First-principles data

TaRuAu(110) (No. 107), 7.0 Å thick film
functional: HSEsol
calculated E_g: 0.00 eV

In2Ga2AlN5 (Cm), Ge substituting for Al, 25% Ge
functional: HSE
calculated largest energy gap near the Fermi level: 1.597 eV
calculated highest occupied to lowest unoccupied eigenvalue gap: 0.000 eV

FrCrSe2 (R-3m), (11-20) surface, 5.8 Å film
functional: HISS
remark: doubtful: it includes the strain energy of another functional's geometry
surface formation energy: 0.40 J/m2

Pb₄TeSO₁₀ (No. 8)
functional: r²SCAN
average electron effective mass: 0.57 m_e

ordered Ga₀.₆Al₀.₄P₀.₆Sb₀.₄(100) (No. 44), 6.1 Å thick film
functional: r²SCAN
calculated minimum direct band gap: 0.773 eV

Pt7ZnSi2 (I4/mmm), Ag substituting for Pt (11-fold site), 1 in 21
functional: optB88-vdW
DOS near E_F (about ±0.4 eV): 0.383 states/eV per atom

K2NaIrH6 (Fm-3m), (110) surface, 11.3 Å film
functional: DFT-LDA
ionization potential: 4.39 eV

CrIrCo₂(001) (No. 63), 4.0 Å thick film
functional: HSE03
calculated E_g: 0.00 eV

wakefieldite (YVO₄), platinum substituting for vanadium, with 25% platinum
functional: PBEsol+SOC
total spin moment per cell: 1.031 Bohr magnetons
maximum local spin moment: 0.462 Bohr magnetons
maximum absolute m_orb over all atomic sites: 0.550 Bohr magnetons

Ti₃VO₈ (No. 71)
functional: PET-OMat-S (machine-learned potential)
cell volume per atom: 10.6 Å³ per atom

ordered ZnSe₀.₅Te₀.₅(010) (No. 8), 6.2 Å thick film
functional: HSE
calculated E_g: 2.68 eV
experiment: bulk ZnSe0.5Te0.5 (alloy, F-43m): band gap 2.3 eV

Ta2W3S8Se2 (Cm), sheet, 1 layer
functional: r2SCAN+D3(BJ)
cleavage energy: 0.46 J/m2

Ta5Te2, Sb substituting for Ta (next to 13 Ta and 1 Te) in a sheet, 1 in 20
functional: optB88-vdW
remark: doubtful: it includes the strain energy of another functional's geometry
energy of substitution: 1.07 eV

Ca₆In₂O (No. 225), sulfur substituting for oxygen, 1 out of 4
functional: r²SCAN
energy of substitution: 2.47 eV

HfWSi₂C₄(112̄0) (No. 156), 8.0 Å thick film
functional: HSE12s+SOC
calculated minimum direct band gap: 0.553 eV

La₃Pt₇Ag₂ (No. 12), neutral vacant lanthanum site (20-fold site), 36-atom cell, chemical potentials of the pure elements
functional: SevenNet-0 (machine-learned potential)
formation energy E_f: 2.79 eV

ZrPd6Bi (P4/mmm), Pb substituting for Bi, 1 in 4
functional: vdW-DF2
DOS near E_F (about ±0.4 eV): 0.399 states/eV per atom

NiAu₅, (100)-oriented slab, thickness ≈ 13 Å, indexed as {100} in the underlying tetragonal cell, Cu substituted for the outermost Au
functional: HSE
calculated E_g: 0.00 eV

ScPd₆Pb₂ (No. 189)
functional: SCAN+rVV10
cell volume per atom: 17.3 Å³ per atom

WPt₄ (No. 12)
functional: mBEEF
DOS near E_F (about ±0.4 eV): 0.833 states/eV per atom

RhCo₂Pt (No. 119)
functional: optB88-vdW
DOS near E_F (about ±0.2 eV): 1.558 states/eV per atom
average v_F: 2.414 10⁵ m/s
spin polarisation in the vicinity of the Fermi level: -19.29 %
maximum local spin moment: 1.747 Bohr magnetons

Rh₃Cu₅ (No. 166), neutral vacant rhodium site, rhodium-rich, 32 atoms/cell
functional: vdW-DF-C09
remark: doubtful: it includes the strain energy of another functional's geometry
formation energy E_f: 1.56 eV

Rh₅Cu(110) (No. 12), 10.2 Å thick film
functional: vdW-DF3-opt2
DOS near E_F (about ±0.2 eV): 1.738 states/eV per atom

Pb₂GeBr₆ (No. 162), neutral vacant lead site, 27-atom cell, chemical potentials of the pure elements
functional: PET-OMAD-S (machine-learned potential)
remark: doubtful: it includes the strain energy of another functional's geometry
formation energy E_f: 2.91 eV

Mg₅CdS₆(010) (No. 12), 5.5 Å thick film
functional: HSE
surface formation energy: 1.10 J/m2

IrO2 (Pa-3), N substituting for O, 1 in 16
functional: TM
remark: doubtful: it includes the strain energy of another functional's geometry
energy of substitution: 1.89 eV

HfZrAg (No. 123)
functional: DFT-LDA
remark: doubtful: it includes the strain energy of another functional's geometry
ΔH_f: -0.11 eV atom⁻¹

ordered Mg₀.₂Cd₀.₆Hg₀.₂Se₀.₂Te₀.₈ (No. 1)
functional: r²SCAN
ΔH_f: -0.63 eV atom⁻¹

Ti₃Ru₄Al (No. 47), platinum substituting for ruthenium (next to 4 Al and 4 Ti), 1 out of 16
functional: vdW-DF3-opt2
remark: doubtful: it includes the strain energy of another functional's geometry
energy of substitution: -0.84 eV

La2YSb2 (P4/mbm), Sn substituting for Sb, 1 in 16
functional: HSE
DOS near E_F (about ±0.4 eV): 0.675 states/eV per atom

MoSi₇C₈ (No. 119), antimony substituting for silicon (site 1 of 2), 1 out of 14
functional: HSE
remark: doubtful: it includes the strain energy of another functional's geometry
energy of substitution: 4.05 eV

ScAlGe(010) (No. 63), 4.9 Å thick film
functional: MVS
DOS near E_F (about ±0.2 eV): 0.264 states/eV per atom